Calculated properties

formula & space group & system & method & remark & result \\
\hline
Al$_2$O$_3$(0001) (α phase, clean surface) & - & surface Al atom (bonded to 3 O, and to I of the adsorbate; 0.4 Å above the adsorbate-free surface's top heavy atom; one of 3 alike) beside intact adsorbed HfI4, surface coverage 0.73 nm⁻² & HSE06 ΔSCF on r2SCAN+rVV10 geometries & its lab check passed, but had no case like this; its calibration, in a metal, may not carry over; at best metastable, as a reacted form is lower & core-level Al 2p3/2 binding energy (from the vacuum level of the adsorbate-free surface, calibrated to one measured line) 78.82 eV \\
molybdenum (Mo) & Im-3m & stretched along [111] with all other stress components relaxed to a constant 4 GPa hydrostatic pressure, stress and strain in excess of their hydrostatic values & r2SCAN meta-GGA & - & shortest Mo-Mo distance (among the unstrained crystal's neighbours, at the highest stress) 2.64 Å; longest Mo-Mo distance (among the unstrained crystal's neighbours, at the highest stress) 3.40 Å \\
isolated neutral Ge–Hf atom pair & - & lowest electronic state found, classical scattering, repulsive part of the potential, vs. center-of-mass energy & scalar-relativistic ωB97M-V & not checked against measurements & momentum-transfer cross section (at 100 eV) 4.57 Å²; momentum-transfer cross section (at 300 eV) 2.92 Å²; momentum-transfer cross section (at 1000 eV) 1.65 Å²; momentum-transfer cross section (at 3000 eV) 0.928 Å² \\
gas-phase reaction Hf(N(CH3)2)3Cp + cyclo[CH2SiH2CH2SiH2] → Hf(CH2SiH2CH2SiH2N(CH3)2)(N(CH3)2)2Cp & - & second reactant: a molecular model of a carbosilane ring of two Si; surface modeled: a low-k organosilicate & ωB97X-D3(BJ) & - & Hf-N distance (reacting bond in the first reactant) 2.05 Å; Hf-N Mayer bond order (reacting bond in the first reactant) 1.04; Hirshfeld charge on the Hf in the first reactant 0.63 e; Si-C distance (reacting bond in the second reactant) 1.89 Å; Si-C Mayer bond order (reacting bond in the second reactant) 1.03; Hirshfeld charge on the Si at the reaction site in the second reactant 0.34 e \\
a-Si$_3$N$_4$ with an areal density of 4.3 per nm² for NH$_2$ and 4.3 per nm² for NH & - & reaction N-H* + Ru(EtCp)2 → N-Ru(EtCp)* + EtCpH (Ru(EtCp)2 = bis(ethylcyclopentadienyl)ruthenium) at a full inhibitor layer of methanesulfonic acid (bound by MeSO3H + NH2* → CH3SO3* + NH3; 3.4 per nm²), supercell area of 1.16 nm² & r2SCAN+rVV10 & one patch of a glass that a learned potential made; the slab has a lower form & reacting H-C distance at the transition state 1.39 Å; reacting Ru-N distance at the transition state 2.35 Å; reacting N-H distance at the transition state 1.37 Å; reacting Ru-C distance at the transition state (shortest of 5) 2.47 Å; reacting Ru-C distance at the transition state (longest of 5) 4.01 Å \\
aqueous [Sb(HPO4)(OH)2(H2O)]⁻ & - & seesaw, singlet, ligand bound by 1 phosphoryl O, protonated at phosphoryl O; ligand, in any protonation state: phosphate & B3LYP-D4/C-PCM with 12 explicit outer waters & - & mean bond length from Sb to the ligand's phosphoryl O 2.136 Å; mean bond length from Sb to hydroxide 2.030 Å; mean bond length from Sb to water 2.494 Å; number of hydrogen bonds donated to the outer waters 3; number of hydrogen bonds accepted from the outer waters 9 \\
bare W(110) substrate & - & ordered monolayer of the phosphonic acid C10H6F17O3P (R-PO(OH)2 → RPO3* + H2, R = 1H,1H,2H,2H-perfluorodecyl), 2.83 × 10¹⁴ molecules/cm², 1 per cell & rev-vdW-DF2 & - & number of gauche bonds in the tails 0 per cell; mean number of bonds to the surface 3 per molecule; mean bond length from the molecule's O to the surface's W 2.07 Å \\
silicon dangling bond back-bonded to three carbon atoms near the interface of Al$_2$O$_3$ with the (0001) face of 4H-SiC & - & 0.8 Å into the 4H-SiC from interface 1, the Si face, (0001), of 4H-SiC against Al2O3, total charge 0, reaction: Si-H → bare Si + H in a nearby bond & HSE06 hybrid DFT & one path at one site in one model; the bonds that change differ from those named; this method missed its lab check & forward barrier 4.21 eV; reverse barrier 0.42 eV; reaction energy (final less initial state) 3.79 eV \\